Simulation summary

## Ca2Cu4Ga3Mg (P-4m2)
DFT (r2SCAN) results
bare Drude plasma energy: 5.56 eV
lowest unscreened intraband plasma energy over electric-field directions: 4.34 eV
lowest plasmon frequency: 12.38 eV
plasmonic figure of merit −ε′/ε″ at 633 nm: 1.4
solar absorptance αs (opaque): 25 %
visible light transmittance of a 10 nm film: 37 %

## Ca4TlPb3 (P4/mmm)
DFT (r2SCAN) results
bare Drude plasma energy: 5.87 eV
lowest unscreened intraband plasma energy over electric-field directions: 3.67 eV
lowest plasmon frequency: 11.72 eV
plasmonic figure of merit −ε′/ε″ at 633 nm: 2.3
solar absorptance αs (opaque): 25 %
visible light transmittance of a 10 nm film: 56 %

## BaCa2Ge4 (Immm)
DFT (r2SCAN) results
bare Drude plasma energy: 3.55 eV
lowest unscreened intraband plasma energy over electric-field directions: 2.37 eV
lowest plasmon frequency: 12.57 eV
solar absorptance αs (opaque): 57 %
visible light transmittance of a 10 nm film: 34 %
hyperbolic bandwidth: 0.11 eV

## CuGa4La2Rh3 (P-4m2)
DFT (r2SCAN) results
bare Drude plasma energy: 4.31 eV
lowest unscreened intraband plasma energy over electric-field directions: 2.93 eV
lowest plasmon frequency: 13.19 eV
plasmonic figure of merit −ε′/ε″ at 633 nm: 0.16
solar absorptance αs (opaque): 37 %
visible light transmittance of a 10 nm film: 25 %

## BNiPd (P2_1/m)
DFT (r2SCAN) results
bare Drude plasma energy: 5.02 eV
lowest unscreened intraband plasma energy over electric-field directions: 4.32 eV
lowest plasmon frequency: 21.15 eV
plasmonic figure of merit −ε′/ε″ at 633 nm: 0.08
solar absorptance αs (opaque): 40 %
visible light transmittance of a 10 nm film: 23 %

## B2PTa5 (I4/mcm)
DFT (r2SCAN) results
bare Drude plasma energy: 3.52 eV
lowest plasmon frequency: 22.95 eV
solar absorptance αs (opaque): 44 %
visible light transmittance of a 10 nm film: 22 %
hyperbolic bandwidth: 0.00 eV
average interband dielectric loss factor ε″ over the 800–2500 nm band: 41

## V3Rh (Immm)
DFT (r2SCAN) results
bare Drude plasma energy: 3.99 eV
lowest unscreened intraband plasma energy over electric-field directions: 3.52 eV
lowest plasmon frequency: 10.51 eV
plasmonic figure of merit −ε′/ε″ at 633 nm: 0.28
solar absorptance αs (opaque): 33 %
visible light transmittance of a 10 nm film: 16 %

## BaIn (Pmma)
DFT (r2SCAN) results
bare Drude plasma energy: 3.37 eV
lowest unscreened intraband plasma energy over electric-field directions: 1.98 eV
lowest plasmon frequency: 9.52 eV
solar absorptance αs (opaque): 45 %
visible light transmittance of a 10 nm film: 23 %
hyperbolic bandwidth: 0.06 eV